Computed values

We ran r²SCAN on Ca2La2CuSb4S12 [P1] and found that its calculated Eg is 0.00 eV. We ran HSE06 on CsCuTe [Cmcm, No. 63] and found that its calculated Eg is 2.66 eV. When GeAs2 (orthorhombic GeAs2 type, Pbam) is measured, the band gap is 1.06 eV. When GeAs2 [Pnnm] is calculated with r²SCAN, the calculated Eg is 0.00 eV. When Sb2P9 [C2/c] is calculated with vdW-DF3-opt2, the calculated Eg is 1.22 eV. We ran HSE06 on langbeinite (K2Mg2(SO4)3) and found that its calculated Eg is 7.69 eV. We ran HSE06 on LiMg4CoF12 [P2_12_12, No. 18] and found that its calculated Eg is 3.98 eV. When Sc3BO6 [Pnma, No. 62] is calculated with r²SCAN, the calculated Eg is 4.82 eV. When CaMg2SbI3 [P-3m1] is calculated with G0W0 with spin-orbit coupling, the calculated Eg is 2.18 eV. When Ca3In2P4 [C2/c, No. 15] is calculated with HSE06, the calculated Eg is 1.91 eV. We ran SCAN on Al28SiC20 [R-3, No. 148] and found that its calculated Eg is 1.57 eV. When YPd3Ag2Hg [Cmmm, No. 65] is calculated with r²SCAN, the calculated Eg is 0.00 eV. We ran HSE06 on InGa2AlO6 [P2_1/m, No. 11] and found that its calculated Eg is 4.09 eV. When SrO (rock-salt, Fm-3m) is measured, the band gap is 5.9 eV. We ran DD-r2SCANH with spin-orbit coupling on SrO [Pm-3m] and found that its calculated Eg is 5.37 eV. We ran HSE06 on Ba2O(N3)F [C2/c, No. 15] and found that its calculated Eg is 5.01 eV. We ran HSE06 on alpha-quartz BeF2 and found that its calculated Eg is 11.06 eV. We ran r²SCAN on NaGdI4 [P2/m, No. 10] and found that its calculated Eg is 2.34 eV. When Rb2MgZn2Si2H10 [P-1] is calculated with r2SCANh, the calculated Eg is 3.06 eV. We ran vdW-DF-cx on SiSe [Cmcm] and found that its calculated Eg is 0.36 eV. We ran r2SCAN+rVV10 on AlSi4C4N [R3m, No. 160] and found that its calculated Eg is 2.16 eV. We ran HSE06 on Pb2InTe2Br [P2_1/m, No. 11] and found that its calculated Eg is 0.98 eV. We ran HSE06 on RbIr4GaAl2Ge [I4mm] and found that its calculated Eg is 0.00 eV. We ran r²SCAN on Ca3TiO5 [P4/mmm, No. 123] and found that its calculated Eg is 2.69 eV. We ran r2SCAN+rVV10 on CdAl2Br8 [Pc, No. 7] and found that its calculated Eg is 3.72 eV. We ran r²SCAN on Na2TiMo3N6 [P6_3/mcm, No. 193] and found that its calculated Eg is 0.00 eV.